Calculated properties

formula; space group; method; result
Cs2KLuAs2; Ibam; r²SCAN+rVV10; "occupied Lu 4f band centre relative to the VBM -4.32 eV; number of electrons in occupied 4s states per As atom 1.7; occupied As 4s band centre relative to the VBM -9.09 eV; number of electrons in occupied 4p states per As atom 4.5; occupied As 4p band centre relative to the VBM -0.98 eV"
Tl2MnBr5; Cm; r²SCAN+U+rVV10; occupied Br 4p band centre relative to the VBM -1.95 eV
Cs2AmBr5; Pnma; r²SCAN+rVV10; occupied Br 4p band centre relative to the VBM -2.08 eV
CePtBr6; C2/m; r²SCAN+rVV10; occupied Br 4p band centre relative to the VBM -2.37 eV
SrSnTe2; P21/c; r²SCAN+rVV10; occupied Te 5p band centre relative to the VBM -2.32 eV
CuMg2InS4; I-42m; r²SCAN; occupied S 3p band centre relative to the VBM -3.18 eV
KGe3As3; Pnma; r²SCAN+rVV10; "occupied As 4s band centre relative to the VBM -10.78 eV; number of electrons in occupied 4p states per As atom 3.6; occupied As 4p band centre relative to the VBM -3.15 eV"
RbAgHfSeS2; P21/m; r²SCAN+rVV10; "occupied Se 4p band centre relative to the VBM -2.33 eV; number of electrons in occupied 3p states per S atom 4.8; occupied S 3p band centre relative to the VBM -2.75 eV"
HgPaCl4; Imma; r²SCAN+rVV10; occupied Cl 3p band centre relative to the VBM -4.08 eV
Rb2CaSn2Se4; C2/m; r²SCAN+rVV10; occupied Se 4p band centre relative to the VBM -2.64 eV
CsLiLa2Se4; Cmcm; r²SCAN+rVV10; occupied Se 4p band centre relative to the VBM -1.24 eV
Cs2NpSnTe4; P2/m; r²SCAN+rVV10; "occupied Sn 5s band centre relative to the VBM -5.54 eV; number of electrons in occupied 5p states per Sn atom 1.9; number of electrons in occupied 5s states per Te atom 1.7; occupied Te 5s band centre relative to the VBM -10.56 eV; number of electrons in occupied 5p states per Te atom 4.6; occupied Te 5p band centre relative to the VBM -1.95 eV"